Simulation summary

BaO6Ru2Sr [P63/mmc]; SevenNet-l3i5 (machine-learned potential); Hill shear modulus: 46.57 GPa; Young's modulus E in the Hill approximation: 123.7 GPa; elastic constant C11: 183.2 GPa; elastic constant C12: 88.15 GPa; elastic constant C13: 82.24 GPa; elastic constant C33: 212.0 GPa
KPtRbTe2 [Imm2]; PBEsol; bulk modulus K: 25 GPa
AuAg5Zn6 [P-1], neutral Ag vacancy (site 1 of 3), 24-atom cell; PBEsol; maximum host-atom displacement: 0.364 Å
Rb5CuO2Te [P4/mmm]; PBEsol+D3(BJ); computed bandgap: 0.9 eV
Ba2Li2S5Zr(010) slab [C2/m], film 6.0 angstroms in thickness; HISS+SOC; ionization potential: 5.3 eV
Hg4MgSeTe4 [Imm2]; MGGAC; computed bandgap: 0.8 eV
MoNbW2(010) slab [Immm], film 4.5 angstroms in thickness; AM05 (remark: doubtful: it includes the strain energy of another functional's geometry); surface energy: 3.3 J/m²
BiSbIn6S12 [Pm]; r2SCANh (remark: doubtful: it includes the strain energy of another functional's geometry); enthalpy of mixing ΔH_mix from the P21/m end members BiIn3S6 and SbIn3S6: -0.097 meV per atom